First-principles data

We ran rVV10 on cubic Ni₃Ag in #221 and found that its Debye temperature (elastic) is 379.2 K.
We ran PET-OMat-S (machine-learned potential) on Ca2Os2Si2C in C2/m and found that its Debye temperature (elastic) is 366.0 K.
We ran DFT-r2SCAN on Sc2O2Se in P-3m1 and found that its Debye temperature (elastic) is 552.3 K.
We ran DFT-PBEsol on rhombohedral MgCd₂ZnSe₄ in #160 and found that its Debye temperature (elastic) is 208.6 K.
We ran DFT-PBEsol on Sr2ScSbO6 in C2/m and found that its Debye temperature (elastic) is 516.0 K.
When GaAlNP in R3m is calculated with DFT-HSE06, the Debye temperature (elastic) is 561.4 K.
We ran DFT-PBEsol on monoclinic Na₃TaO₄ in #12 and found that its Debye temperature (elastic) is 456.6 K.
When orthorhombic SrCaMg₄In₂Sn₂ in #38 is calculated with DFT-PBEsol, the Debye temperature (elastic) is 274.9 K.
We ran DFT-PBEsol on orthorhombic Sr₃Mg₃N₂Sb₂ in #69 and found that its Debye temperature (elastic) is 376.8 K.
We ran DFT-HSE06 on tetragonal Sc₂SbTe in #123 and found that its Debye temperature (elastic) is 312.0 K.
When tetragonal Ti₂Au in #139 is calculated with DFT-PBEsol, the Debye temperature (elastic) is 313.2 K.
We ran DFT-PBEsol on cubic HfZrMoRh in #216 and found that its Debye temperature (elastic) is 339.8 K.
When InAlB2P4 in Pmm2 is calculated with PET-OMat-S (machine-learned potential), the Debye temperature (elastic) is 523.0 K.
We ran DFT (LDA) on trigonal Li₂Nb₂Se₃S in #156 and found that its Debye temperature (elastic) is 402.9 K.
Experimentally, GeO2 (amorphous) has a Debye temperature of 309 K (low-temperature limit). When orthorhombic GeO₂ in #70 is calculated with DFT-r2SCAN, the Debye temperature (elastic) is 641.6 K.
When monoclinic CdHg₄S₃Te₂ in #8 is calculated with DFT-PBEsol, the Debye temperature (elastic) is 155.1 K.